{"compound": "Cs2CdZrS4", "space_group": "Fddd, no. 70", "method": "HSE06", "theoretical direct gap E_g^dir [eV]": 3.97, "theoretical band gap with SOC [eV]": 3.95}
{"compound": "CrMoS4", "space_group": "P-6m2, no. 187", "method": "r2SCAN+rVV10", "net spin moment [μ_B/atom]": 0.00}
{"compound": "Tl2WCl6", "space_group": "I4/mmm, no. 139", "method": "r2SCAN+U+rVV10", "abs(m_spin) on W (SOC) [μ_B]": 1.20}
{"compound": "Sc3TaFe8", "space_group": "R3m", "method": "r2SCAN", "volume per atom [Å³/atom]": 14.2}
{"compound": "Fe2CoAuN", "space_group": "P4/mmm, no. 123", "method": "r2SCAN", "saturation magnetisation μ_0M_s [T]": 1.45, "spin polarization of the density of states at the Fermi level [%]": -80}
{"compound": "UMnAl2", "space_group": "Cmcm, no. 63", "method": "r2SCAN", "μ_U [μ_B]": 1.15, "μ_Mn [μ_B]": -0.75}
{"compound": "BiHfZrO6", "space_group": "Cmm2, no. 35", "method": "r2SCAN", "Bader volume averaged over Bi sites [Å3]": 14.9, "Bader volume averaged over Hf sites [Å3]": 10.2, "Bader volume averaged over Zr sites [Å3]": 10.3, "Bader volume averaged over O sites [Å3]": 14.4}
{"compound": "LiY3SiS7", "space_group": "P6_3, no. 173", "method": "r2SCAN", "hole eff. mass (ab plane) [m_0]": 3.1, "hole effective mass along c [m_0]": 1.6}
{"compound": "C11H11Br2NO5", "space_group": "P-1, no. 2", "method": "r2SCAN+rVV10", "E(VB) − E(VB−1) [eV]": 0.06}
{"compound": "Ca3Pa2PuAs6", "space_group": "C2/m, no. 12", "method": "r2SCAN+rVV10", "nearest-neighbour bond length d(Pa–As) [Å]": 2.86, "nearest-neighbour bond length d(Pu–As) [Å]": 2.95, "nearest-neighbour bond length d(Ca–As) [Å]": 2.96}
{"compound": "Hf2Pt9Zn", "space_group": "P4/mmm, no. 123", "method": "r2SCAN", "density of electronic states at ε_F [per eV per atom]": 0.53}
{"compound": "TaAu", "space_group": "P4/nmm, no. 129", "method": "r2SCAN", "tantalum electric field gradient (V_zz) [×10²¹ V/m²]": 3.32, "Ta quadrupolar asymmetry parameter η_Q": 0.00, "unsigned quadrupole coupling constant (QCC) of Ta [MHz]": 255, "max. NQR freq. (Ta) [MHz]": 54.6}